compound & space group & system & functional & remark & result \\
\hline
gas-phase dissociative ionization e⁻ + W(C2Me2)(CO)4 → W(CO)4⁺ + MeC≡CMe + 2 e⁻ & - & C2Me2: 2-butyne & ωB97M-V//ωB97X-D3(BJ) & not checked against measurements; far from the other functionals & 0 K thermochemical threshold energy 10.38 eV \\
a-InGaZnO (In:Ga:Zn = 1:1:2) & - & O atom (bonded to 1 In and 2 Ga; 2.82 Å from the defect) at interstitial H (charge +1; as a hydroxyl; nearest metals Ga at 2.3 Å, Zn at 2.4 Å, Ga at 2.7 Å, Zn at 2.9 Å and Ga at 3.6 Å) & r2SCAN & such values missed their lab check; a learned potential made the glass & ¹⁷O C_Q 4.90 MHz; EFG asymmetry parameter η 0.42 \\
bare NiO(100) & - & reaction Ni(CH3COO)* + CH3COOH(g) → Ni(CH3COO)2* + H* (on O) at a top Ni atom (originally bonded to 5 O), 1.38 nm² cell & r2SCAN+rVV10 & not checked against measurements & ligand uptake energy (negative = exothermic) -0.97 eV \\
reduced-density amorphous InGaZnO₄ (ρ = 5.24 g cm⁻³) & - & O atom (bonded to 1 In and 2 Ga; to 1 In, 2 Ga and 1 Zn without the defect; 3.29 Å from the defect) at an O vacancy holding one H (charge +1; as H on metal; the missing O was bonded to 1 In, 1 Ga and 1 Zn; nearest metals In at 2.1 Å, Zn at 2.4 Å, Ga at 3.3 Å, In at 3.5 Å and Zn at 3.7 Å) & r2SCAN & such values missed their lab check; a learned potential made the glass; includes a lasting rearrangement of the glass & ¹⁷O C_Q 4.08 MHz; EFG asymmetry parameter η 0.50 \\
gas-phase dissociative electron attachment e⁻ + Ru(acac)(CO)2 → Ru(acac)(CO)⁻ + CO & - & acac: acetylacetonato & r2SCAN-D4//ωB97X-D3(BJ) & not checked against measurements; a ground state's spin is unsure & 0 K thermochemical threshold energy 1.31 eV \\
CaGaSn & No. 194 & geometry optimized at the r²SCAN level & HSE06 & - & G/A (ballistic) across (0001) 0.0777 ×10¹⁵ S/m²; G/A (ballistic) across (10-10) 0.0700 ×10¹⁵ S/m²; G/A (ballistic) across (11-20) 0.0679 ×10¹⁵ S/m²; G/A (ballistic) across (10-11) 0.0713 ×10¹⁵ S/m² \\
gas-phase oxidative addition of CH₃CH₂I to Ru(C₆H₆) to form Ru(C₂H₅)(C₆H₆)I & - & - & ωB97M-V on a saddle from the learned potential OrbMol-v2 & not checked against measurements; DFT didn't confirm this saddle; backside and radical paths weren't searched & singlet transition-state energy without ZPE relative to the free reactants -22.7 kJ mol⁻¹; transition-state electronic energy relative to the separated reactants (triplet path) -21.9 kJ/mol \\
adsorbed TaNBr₄ on ε-TaN(10-11) (N termination) & - & - & r2SCAN+rVV10//rev-vdW-DF2 & the same calculation in rev-vdW-DF2 missed its lab check; some starts fell apart, so it may be short-lived & E_f (vs. Ta(s), HBr(g), NH₃(g), H₂(g)) -9.38 eV \\
initially clean rutile TiO₂(110) with 3.5 adsorbed HCl molecules per nm² & - & reaction HCl(g) → HCl(surface, split or whole), 1.15 nm^2 surface supercell & rev-vdW-DF2//r2SCAN+rVV10 & not checked against measurements; a rebuilt layer, which a real surface needn't reach; sensitive to the slab's thickness & average reaction energy from zero to this coverage -1.15 eV; avg. reaction energy, initial coverage 2.6 nm⁻², final coverage as stated -1.02 eV \\
amorphous In-Zn-O with In:Zn = 1:1 & - & Zn atom (bonded to 4 O at 1.96 to 2.27 Å), defect-free quenched configuration #3 & r2SCAN with semicore states & such values missed their lab check; a learned potential made the glass; the sign means little, as η is near 1 & ⁶⁷Zn quadrupole coupling constant (C_Q) -21.4 MHz \\
reaction in which peracetic acid oxidizes the Ge–Sn bond of the GeSn model cluster Ge(OH)₃–SnH₃ in water & - & 3 additional explicit water molecules, 1 M etchant, stepwise oxidation & r2SCAN-D4/SMD//B3LYP-D4 & this method missed its lab check & ΔG_RC relative to isolated reactants (T = 25 °C) 17.2 kJ mol⁻¹; Gibbs energy of the first transition state relative to the separated reactants (Sn-O forms and Ge-Sn breaks, 25 °C) 81.4 kJ/mol; free energy of the bond-cleaved intermediate (no replacement group bound) with respect to the isolated reactants at 25 °C 67.6 kJ mol⁻¹; Gibbs energy of the second transition state relative to the separated reactants (Ge-O forms, O-O breaks and H transfer, 25 °C) 65.4 kJ/mol; ΔG(separated reactants → product complex) at 25 °C -345.2 kJ mol⁻¹ \\
Ir & Fm-3m & free-standing 0.67 nm thick (111) film, 3 atomic layers, 300 K, current along [1-21] & PBEsol on rescaled r2SCAN geometries & not checked against measurements & width-normalised Sharvin conductance G_Sh/W 17.8 G₀/nm; specific ballistic conductance G_b/A 2.08 ×10¹⁵ S/m²; conductance per unit cross section relative to bulk in the ballistic limit 1.03; relative conductivity σ/σ_bulk (constant-τ approximation, same τ for both) 0.806 \\
a-InGaZnO (In:Ga:Zn = 2:1:1) & - & In atom (bonded to 6 O; 2.76 Å from the defect) at interstitial H (charge +1; as a hydroxyl; nearest metals In at 2.4 Å, In at 2.5 Å, Ga at 2.6 Å, In at 2.8 Å and In at 3.0 Å) & HSE06 on r2SCAN geometries & such values missed their lab check, which had only other elements; a learned potential made the glass & ¹¹⁵In C_Q 212 MHz \\
hydroxylated α-cristobalite SiO₂(101) (single silanols, 4.9 OH/nm²) & - & gain peak (mostly the O-H stretch of hydrogen-bonded OH bonded to Si; the higher in wavenumber of 2 such) in the infrared difference spectrum (after less before, reacting groups only, field normal to the surface, 20 cm-1 line width) of the step O-H* + Hf(MeCp)2Me(OMe) → O-Hf(MeCp)2(OMe)* + CH4, supercell cross-section 1.6 nm² & r2SCAN+rVV10 & such values missed their lab check in r2SCAN+rVV10; the product may have lower forms & harmonic normal-mode frequency 3520 1/cm \\
wurtzite AlN doped with 33.3% Y on the cation sites & - & (0001) growth plane, +2% biaxial strain, disorder represented by a single quasi-random Al₃₂Y₁₆N₄₈ supercell & r2SCAN & the same calculation in r2SCAN+rVV10 missed its lab check & ε_∞,⊥ 5.17; optical dielectric constant along the c-axis 5.25 \\
wurtzite AlN & No. 186 & Al_N defect, charge -1, spin 1/2, about Cs symmetry, nucleus: Al with 4 Al at 2.25 to 2.27 Å, part of the defect and with the most spin & r2SCAN on HSE06 geometries & - & ²⁷Al nuclear quadrupole coupling constant (NQCC) 23.5 MHz; ∫(ρ↑ − ρ↓) dV over the atom's Voronoi cell 0.387 electrons \\